{"compound": "MgNiSiO4", "space_group": "Imma", "method": "r2SCAN+U, at 300 K with vibrations", "volume at 300 K with vibrations by r2SCAN+U [Å³ per atom]": 9.44}